First-principles data

## NiCs2Br5 [I4mm], (100) surface, t_film = 15.0 Å
HSE06 results
remark: doubtful: it includes the strain energy of another functional's geometry
surface formation energy: 0.09 J m⁻²

## Y2PTe [R-3m], neutral Y_{i} defect, 28 atoms/cell
GAM results
DOS within ~0.4 eV of E_F: 0.402 states/eV per atom

## Ta3Ti3WCo5 [Imm2]
PBEsol results
net magnetic moment μ: 0.34 μB/atom

## Hf3Ti3GeSi2 [P-62m], (10-10) surface, 18.1 Å film
HSE06 results
theoretical bandgap energy: 0.00 eV

## Sn3Ge2 [F222], Sb_{Sn} defect (site 2 of 3), 1 out of 18
PET-MAD-S 1.6 (machine-learned potential) results
substitutional energy: 0.24 eV

## CdMgSSe [P4/mmm]
PBEsol results
elastic stiffness c33: 130.4 GPa
elastic stiffness c44: 36.30 GPa
Voigt-Reuss-Hill Poisson ratio ν_VRH: 0.274
longitudinal acoustic velocity (polycrystalline average): 5.004 km s⁻¹
transverse elastic wave velocity in the polycrystal: 2.791 km s⁻¹
θ_D from elastic constants: 340.0 K

## HfZr2SSe3Te2 [Cm]
rev-vdW-DF2 results
volume per atom: 26.4 Å³ per atom

## Mo2ZrN3 [P63/mcm]
LDA results
DOS within ~0.4 eV of E_F: 0.468 states/eV per atom